Simulation summary

We ran r²SCAN on K4Ag2NbVS8 (F222) and found that its calculated E$_{g}$ is 1.65 eV. We ran r2SCAN+D4 on InGaSSe (R3m, rhombohedral) (remark: doubtful: it includes the strain energy of another functional's geometry) and found that its formation energy is -0.70 eV/atom. We ran DFT-LDA on HfTiGe2 (Amm2) and found that its lowest optical phonon frequency at Γ (imaginary shown as negative) is 49.66 1/cm. We ran GGA-PBEsol on LuAl$_{3}$(0001) surface (P6$_{3}$/mmc, hexagonal) (4.6 Å thick film) and found that its E$_{surf}$ is 1.33 J m-2. When the neutral Te$_{S}$ defect (site 3 of 6) in TaW$_{3}$S$_{6}$Te$_{2}$ (P3m1, trigonal) (36-atom supercell, elemental reference states) is calculated with PBE+D3(BJ), the formation enthalpy is 1.56 eV. When Ni$_{3}$Sn (P6$_{3}$/mmc, hexagonal) is calculated with GGA-PBEsol (remark: doubtful), the density of states within about 0.2 eV of the Fermi energy is 0.579 states/eV per atom. When L10 MnGa(1 1 0) surface (9.6 Å thick film) is calculated with PBE+rVV10L, the density of states within about 0.2 eV of the Fermi energy is 0.681 states/eV per atom, the electron spin polarization in an energy window around E$_{F}$ is -15.24 % and the largest atomic spin magnetic moment is 3.241 Bohr magnetons. When Nb$_{2}$AlC MAX phase is calculated with MACE-MPA-0 (machine-learned potential), the atomic volume is 14.8 Å^3/atom.